Simulation summary

formula & space group & system & functional & remark & result & measured \\
\hline
La3MnSi5 & P-62c & - & r2SCAN & - & net magnetic moment μ 0.00 Bohr magnetons per atom & - \\
(310)-oriented Dy12 O41 Si10 Ti2 surface & C2/m & - & r2SCAN & - & E_surf 1.17 J/m² & - \\
Ho1 Ni5 Si3 & Pnma & Cᵢ & r2SCAN & 4f moments left out & E_bind (single C interstitial) -2.27 eV; volume change on inserting one C atom 8.5 Å³; Δμ_tot of the cell upon incorporation of a single C atom 0.00 μ_B & - \\
BaGdB4C4 & P4/mbm & - & r2SCAN & - & maximum local magnetic moment 6.96 μ_B; net magnetization 0.00 T; magnitude of the spin polarization at the Fermi level 0.00 %; lowest energy among non-FM spin configurations, referenced to FM -10 meV per magnetic atom & - \\
(001)-oriented Ba2 O7 Ra2 surface & P4/nmm & - & r²SCAN+rVV10 & from the mean of two faces 0.5 eV apart & E_vac − E_CBM (semilocal DFT) 1.46 eV; IE (semilocal DFT) 3.59 eV & - \\
Si1 Sn3 & I4̄2d & - & r2SCAN & - & net magnetic moment μ 0.00 Bohr magnetons per atom & - \\
NiPd2Si3 & Pnma & (012) surface, no spin & r2SCAN & - & E_surf 1.43 J/m² & - \\
Al1 Be2 Cu1 Te4 & Pmn2₁ & - & r²SCAN+rVV10 & - & net magnetic moment μ 0.00 Bohr magnetons per atom & - \\
N1 Sn1 Zr3 & Cmcm & - & r2SCAN & - & volume per atom 18.4 Å^3/atom & - \\
P1 Pt1 Rh1 & F4̄3m & - & r2SCAN & - & volume per atom 14.6 Å^3/atom & - \\
Cs1 Ga4 Si8 Sn2 Zr14 & Immm & - & r2SCAN & - & volume per atom 20.2 Å^3/atom & - \\
Ti4Mo3Co & R-3m & (01-12) surface & r2SCAN & - & E_surf 2.38 J/m² & - \\
Hg2 K1 & P6/mmm & - & r2SCAN & - & bulk elastic modulus 14 GPa & - \\
Ca1 O2 Pd1 & P4/mmm & - & r²SCAN+rVV10 & - & density ρ 5.93 g/cc; energy relative to competing phases 168 meV/atom; atomization energy per atom 4.94 eV/atom; DOS(EF) 0.40 per eV per atom & - \\
S2 Ti5 & I4/mmm & - & r²SCAN+rVV10 & - & density ρ 4.38 g/cc; energy relative to competing phases 168 meV/atom; atomization energy per atom 5.30 eV/atom; DOS(EF) 0.43 per eV per atom & - \\
CsIO₃ (caesium iodate) & R3m & - & r2SCAN & - & bulk elastic modulus 23 GPa & - \\
N9 Ti12 Zn8 & P3̄ & - & r2SCAN & - & density ρ 5.89 g/cc; energy relative to competing phases 74 meV/atom; atomization energy per atom 5.06 eV/atom; DOS(EF) 0.42 per eV per atom & - \\
F6 In1 Lu1 & P2₁/m & - & r2SCAN & - & bulk elastic modulus 89 GPa & - \\
AlGeAsO6 & Pmn21 & - & r2SCAN & - & volume per atom 9.2 Å^3/atom & - \\
wurtzite magnesium telluride & P6₃mc & - & QSGW with the vertex & - & vertex-corrected QSGW band gap 4.33 eV; smallest direct gap in vertex-corrected quasiparticle self-consistent GW 4.33 eV & band gap = 3.49 eV (β, wurtzite, direct) \\
GeSi & R-3m & - & r2SCAN & - & density ρ 3.91 g/cc; energy relative to competing phases 13 meV/atom; atomization energy per atom 4.26 eV/atom & - \\
As1 Ga3 In1 Sb3 & Pmn2₁ & - & r²SCAN+rVV10 & - & density ρ 5.61 g/cc; atomization energy per atom 3.13 eV/atom & - \\
Hf6 Li1 N1 O29 Zr10 & P1 & - & r2SCAN & - & ΔHf -3.50 eV/atom & - \\
Li1 Mg1 Nb6 O11 Sc1 & P3m1 & - & r2SCAN & - & ΔHf -2.72 eV/atom & - \\
Y3Sc2Ge3 & P63/mcm & - & r2SCAN & - & volume per atom 23.0 Å^3/atom & - \\
Pt2 S1 Se1 & P4̄ & - & HSE06 & - & volume per atom 18.4 Å^3/atom & - \\
(C₁₆H₁₇ONSe)(C₁₆H₁₇O₂N) & P1 & - & r²SCAN+D4 & - & density ρ 1.47 g/cc; energy relative to competing phases 186 meV/atom & - \\
(103)-oriented Au1 B1 N2 Pd2 Ti3 surface & P2/m & - & r2SCAN & - & E_surf 1.46 J/m² & - \\
Sb2 Si1 V4 & I4/mcm & - & r2SCAN & - & volume per atom 16.9 Å^3/atom & - \\
Ba1 Pt4 & R3̄m & - & r2SCAN & - & net magnetic moment μ 0.00 Bohr magnetons per atom & - \\
As4 Li2 Na4 Pt1 & P4/mnc & face: (0 0 1) & a learned potential, on slabs that it relaxed and DFT didn't & - & area-weighted surface energy of the Wulff shape (MLIP-relaxed slabs, no DFT relaxation) 0.35 J/m²; area fraction of the dominant facet family in the Wulff shape (MLIP-relaxed slabs, no DFT relaxation) 61 %; equilibrium morphology flatness from MLFF-optimised slabs without DFT re-optimisation 1.13; elongation of the Wulff construction from slabs optimized with a machine learning interatomic potential but not with DFT 1; ECS sphericity from MLFF-relaxed slabs without DFT relaxation 0.91; area fraction of {001} facets in the Wulff shape (MLIP-relaxed slabs, no DFT relaxation) 11 % & - \\
NaSr3Mn4O12 & P-3m1 & - & r2SCAN & - & ΔHf -2.38 eV/atom & - \\